NbCl3I in C2/m, Se substituting for Cl (2-fold site), 1 in 18 by rVV10 (remark: doubtful) -> substitution energy 1.67 eV
Pt2MnMg in P4/mmm, point defect Zn_Mn, 1 in every 8 substituted by r2SCAN meta-GGA (remark: not the ground state; doubtful: it includes the strain energy of another functional's geometry) -> substitution energy 0.05 eV
VNb2ZrN4 in Pmm2, point defect Ti_Nb (site 1 of 2), 1 in every 8 substituted by AM05 (remark: doubtful: it includes the strain energy of another functional's geometry) -> substitution energy -1.02 eV
Al2Fe3Si3 in P-1, point defect Ge_Si (6-fold site), 1 in every 12 substituted by AM05 (remark: doubtful: it includes the strain energy of another functional's geometry) -> substitution energy 0.72 eV
monazite-type CaSeO4, point defect N_O (site 4 of 4), 1 in every 16 substituted by SevenNet-0 (machine-learned potential) -> substitution energy 4.42 eV
TiHfSr2O6 in C2/m, point defect Sc_Ti, 1 in every 4 substituted by r2SCAN meta-GGA -> substitution energy 2.17 eV
AuRbCsP in P21/m, point defect Ba_Rb, 1 in every 8 substituted by r2SCAN+rVV10 (remark: doubtful) -> substitution energy -0.10 eV
Zr5NbC6 in C2/m, Si substituting for C (site 2 of 2), 1 in 18 by r2SCAN+D3(BJ) -> substitution energy 2.84 eV
BiSr5As2 in Fmmm, point defect Ge_As, 1 in every 8 substituted by MACE-MPA-0 (machine-learned potential) -> substitution energy 1.56 eV
Cu2Ag3 in P4mm, point defect Pt_Cu (site 4 of 4), 1 in every 16 substituted by rMS-RPBEl (remark: doubtful: it includes the strain energy of another functional's geometry) -> substitution energy -0.62 eV
Ni2AuCuSn4 in P-3m1, Bi substituting for Sn (next to 3 Cu and 3 Ni), 1 in 16 by DFT (PBEsol) -> substitution energy 0.46 eV
Y3TaO7 in P-1, N substituting for O (site 1 of 7), 1 in 28 by HSE06 hybrid DFT -> substitution energy 5.34 eV
Ru2SrP2 in I4/mmm, point defect Cu_Ru, 1 in every 10 substituted by r2SCAN+rVV10 -> substitution energy 1.51 eV
Nb2TiMoC4 in I-4m2, Fe substituting for Mo, 1 in 4 by DFT (PBEsol) -> substitution energy 2.07 eV
AgCd2TlS4 in I-42m, O substituting for S, 1 in 16 by HSE06 hybrid DFT (remark: doubtful: it includes the strain energy of another functional's geometry) -> substitution energy 0.02 eV
Sn2TiS2Se4 in Cm, point defect P_Se (site 1 of 4), 1 in every 12 substituted by r2SCAN+D3(BJ)+SOC (remark: doubtful: it includes the strain energy of another functional's geometry) -> substitution energy 1.94 eV
Sn2Pd4ScY in R-3m, point defect In_Sn, 1 in every 8 substituted by HSE06 hybrid DFT -> substitution energy 0.20 eV
Nb3S in C2, Se substituting for S, 1 in 8 by N12 (remark: doubtful: it includes the strain energy of another functional's geometry) -> substitution energy 0.80 eV
CuYMg4 in Cmmm, point defect Mn_Mg (site 6 of 6), 1 in every 32 substituted by r2SCAN meta-GGA -> substitution energy 0.43 eV
InAgSe2 in R-3m, point defect Pt_In, 1 in every 7 substituted by MS-B86bl (remark: doubtful: it includes the strain energy of another functional's geometry) -> substitution energy 0.34 eV
NiTi2 in Fd-3m, substitutional vanadium on the Ti site (6-fold site), 1 in every 16 substituted by SOGGA11 -> substitution energy 0.32 eV
SnHfMg2O6 in R3, substitutional vanadium on the Hf site, 1 in every 4 substituted by r2SCAN meta-GGA -> substitution energy 4.03 eV
Pb7S2Se3Te2 in P-1, point defect O_Se (site 1 of 2), 1 in every 6 substituted by BEEF-vdW (remark: doubtful: it includes the strain energy of another functional's geometry) -> substitution energy -0.49 eV
ZrSSe in P3m1, point defect N_Se (site 5 of 5), 1 in every 15 substituted by PET-OMat-S+D3(BJ) (machine-learned potential) -> substitution energy 0.70 eV